DFT results

PET-OMAD-S (machine-learned potential) predicts that tetragonal ordered K$_{0.5}$Rb$_{0.5}$H [P4/mmm, No. 123] has an energy of mixing from RbH and KH in the Fm-3m structure of 8.047 meV/atom.